DFT results

We ran hybrid DFT (HSE06) on interstitial molecular O2 in amorphous Ga2O3 (at a site beside a void where it rests at charge 0 as a triplet O2 molecule, with O bonded to no metal, and O bonded to no metal) (remark: a learned potential made the glass; not checked against measurements, and a related check on crystals missed; one site in one model) and found that its effective two-electron correlation energy (U_eff) is 0.03 eV.

We ran DD-PBE0 on N_O in a-InGaZnO4 (cooling rate 3 K/ps) (at an O site originally bonded to Zn at 1.99 Å, In at 2.03 Å, In at 2.05 Å) (remark: a learned potential made the glass; not checked against measurements, and a related check on crystals missed; a single hole may be bound too weakly; one site in one model) and found that its effective two-electron correlation energy (U_eff) is 0.36 eV.

We ran hybrid DFT (HSE06) on a-In2O3:O_i (at a site where it rests at charge 0 as a peroxide ion, with O bonded to In at 2.13 Å, In at 2.32 Å, and O bonded to In at 2.18 Å, In at 2.20 Å, In at 2.47 Å) (remark: a learned potential made the glass; not checked against measurements, and a related check on crystals missed; a single hole may be bound too weakly; one site in one model) and found that its effective two-electron correlation energy (U_eff) is 0.26 eV.

When the +2 charge state of the peroxide created when holes self-trap in amorphous 3:1:1 In-Ga-Zn oxide (on atoms within a few Å of an O site at the top of the valence band, originally bonded to Ga at 1.83 Å, Zn at 2.03 Å, In at 2.10 Å) is calculated with HSE06 (relaxed in HSE06) (remark: a learned potential made the glass; not checked against measurements, and a related check on crystals missed; one site in one model), the effective two-electron correlation energy (U_eff) is -0.13 eV.

When interstitial O in amorphous In-Zn oxide (In:Zn = 1:2) (at a site where it rests at charge 0 as a peroxide ion, with O bonded to Zn at 2.00 Å, Zn at 2.07 Å, In at 2.24 Å, and O bonded to In at 2.19 Å, In at 2.51 Å) is calculated with DFT (r2SCAN) (remark: a learned potential made the glass; not checked against measurements, and a related check on crystals missed; a single hole may be bound too weakly; one site in one model; a lower form of another sort isn't counted; the holes would rather be in the valence band), the effective two-electron correlation energy (U_eff) is -1.08 eV.

When O at an interstitial site in amorphous In-Ga oxide (In:Ga = 1:2 at. ratio) (at a site where it rests at charge 0 as a peroxide ion, with O bonded to Ga at 2.00 Å, In at 2.27 Å, and O bonded to Ga at 1.91 Å, Ga at 2.02 Å) is calculated with DFT (r2SCAN) (remark: a learned potential made the glass; not checked against measurements, and a related check on crystals missed; a single hole may be bound too weakly; one site in one model), the effective two-electron correlation energy (U_eff) is 0.23 eV.

When N on O's site in amorphous Ga-Zn oxide (Ga:Zn = 1:2) (at an O site originally bonded to Ga at 1.82 Å, Zn at 1.92 Å, Zn at 1.99 Å) is calculated with HISS (remark: a learned potential made the glass; not checked against measurements, and a related check on crystals missed; a single hole may be bound too weakly; one site in one model), the effective two-electron correlation energy (U_eff) is 1.38 eV.

When substitutional N on the O site in amorphous In-Ga-O (In:Ga = 2:1) (at an O site originally bonded to Ga at 1.83 Å, In at 2.11 Å, In at 2.19 Å) is calculated with HSE06 (relaxed in HSE06) (remark: a learned potential made the glass; not checked against measurements, and a related check on crystals missed; one site in one model), the effective two-electron correlation energy (U_eff) is 0.53 eV.

We ran HISS on oxygen interstitial close to the amorphous HfO2/amorphous In3GaZn2O8 interface (0.4 Å into the amorphous In3GaZn2O8 from interface 1, bonded to 1 Hf + 1 O + 2 Zn at charge 0, bonded to 2 In + 2 Zn at charge -2) (remark: one site in one model; not converged with the cell's size; the same calculation in HSE06 missed its lab check) and found that its effective correlation energy U (negative for negative-U behavior), charge state -1 is -1.05 eV.

We ran DFT (r2SCAN) on a V_Si defect near SiO2-covered Si(001) (model 3) (4.8 Å into the Si from interface 2, at a site bonded to 4 Si) (remark: one site in one model; a nearby site is lower; a lower state of another sort isn't counted; not converged with the cell's size; the same calculation in HSE06 missed its lab check) and found that its effective correlation energy U (negative for negative-U behavior), charge state +1 is 0.23 eV.

We ran DD-PBE0 on an interstitial O2 molecule in 3:2:1 amorphous In-Ga-Zn oxide (ratio In:Ga:Zn) (at a site beside a void where it rests at charge 0 as a triplet O2 molecule, with O bonded to no metal, and O bonded to In at 2.58 Å) (remark: a learned potential made the glass; not checked against measurements, and a related check on crystals missed; one site in one model) and found that its effective two-electron correlation energy (U_eff) is 0.35 eV.

We ran hybrid DFT (HSE06) on a silicon vacancy close to the Si(001)/Si3N4 interface (9.3 Å into the Si from interface 2, at a site bonded to 4 Si) (remark: one site in one model; a nearby site is lower; a lower state of another sort isn't counted; this method missed its lab check) and found that its effective correlation energy U (negative for negative-U behavior), charge state +1 is 0.13 eV.